First-principles data

RPBE ΔSCF on r2SCAN+rVV10 geometries run on adsorbate-free Co(0001), surface Co atom (bonded to 9 Co, and to Co of the adsorbate; 0.1 Å below the adsorbate-free surface's top heavy atom; one of 2 alike) beside intact adsorbed CoCp2, surface concentration Γ = 1.19 nm⁻² (remark: its lab check passed, but had no case like this; partly dissociated, with a bond stretched by over 18%; its calibration, in a metal, may not carry over; at best metastable, as a reacted form is lower; about the mean of a spin-split line) finished: Co 2p3/2 core-level binding energy (CLBE, Fermi-level reference, aligned to one measured peak) = 778.33 eV